First-principles data

hybrid DFT (HSE06) gives tellurium-site germanium in ZnTe (q = -2) a distance from Ge to Zn (the 4 nearest Zn) of 2.37 Å and a stretching force constant between Ge and Zn (the 4 nearest Zn) of 7.2 eV/Å².